PBEsol ΔSCF on r2SCAN+rVV10 geometries run on clean α-Al2O3(0001) slab, Cl atom (in Cl5Si2; bonded to Si; one of 2 alike) of reacted Si2Cl6 (split into Cl5Si2 (on Al and O) and Cl (on Al)), coverage 0.73 per nm² (remark: not checked against measurements; other products may be lower) finished: Cl 2p3/2 core-level shift (CLS) from the line of Cl bound to Si in gas-phase Si2Cl6 = -1.94 eV
rev-vdW-DF2//r2SCAN+rVV10 run on initially bare TiN(111), ending in Ti, after replacing 1.1 N per nm² by 3 Cl each, reaction N(surface) + 3/2 Cl2(g) → 3 Cl(surface) + 1/2 N2(g), 0.93 nm² cell (remark: not checked against measurements; its electronic state is in doubt) finished: avg. reaction energy, zero to current coverage = -7.90 eV
DD-PBE0 run on V_O filled by two H in amorphous In-Ga-Zn-O, In:Ga:Zn = 1:3:6 (remark: a learned potential made the glass; not checked against measurements) finished: SD over sites of the vacancy-filling reaction energy per H atom, H2 gas as source, charge 0 before and 0 after filling, EF = E_CBM = 0.25 eV, SD over sites of the vacancy-filling reaction energy per H atom, H2 gas as source, charge +2 before and 0 after filling, EF = E_CBM = 0.28 eV
r2SCAN with HSE06 band edges run on normal spinel magnesium aluminate, substitutional carbon on the oxygen site (remark: an unsure finite-size correction; the host's gap may be too narrow) finished: transition level ε(4+/3+) measured from the VBM = 1.98 eV, transition level ε(4+/3+) measured down from the CBM = 5.20 eV
r2SCAN run on germanium-I, molybdenum at an interstitial site (remark: the spin is unsure; a lower state may be missing) finished: unpaired-electron count n_unp at a net charge of +1 = 1, m_loc(Mo), q = +1, PAW-sphere projection = 0.55 μ_B
PBEsol run on copper dialuminide (CuAl2) (No. 140), randomly placed Al vacancies, 2.9 per 100 lattice sites, or 4% of the Al sites finished: density = 4.45 g/cm^3, volume dilatation referred to a perfect lattice of as many sites (uncertain by no less than 0.5 percentage points) = -1.0 %
HSE06-D3//r2SCAN+rVV10 run on SiH3(NMe2) adsorbed on Si(100)-(2×1), with one H on each dimer atom, coverage 0.85 per nm², intact (remark: not checked against measurements) finished: adsorption energy (negative if bound) = -0.49 eV
B2GP-PLYP-D3(BJ)//ωB97X-D3(BJ) run on gas-phase dissociation InMe(OH) → In(OH) + CH3 (remark: not checked against measurements) finished: D_0 = 0.55 eV